monoclinic Pt₂Ho₃ (001) (C2/m) was studied in DFT (r2SCAN), where its surface energy equals 0.75 J/m².
rhombohedral BaThO₃ (barium thorate) (R3c) was studied in r2SCAN+rVV10, where its ΔHf equals -3.67 eV atom⁻¹.
Within DD-RSH-CAM with spin-orbit coupling, CsBa2Sr2Ca2H5S4 (I4/mmm) is found to have a calculated Eg of 4.25 eV.
skutterudite Ru₄LaAs₁₂ was studied in DFT (r2SCAN), where its net magnetization equals 0.00 μB/atom.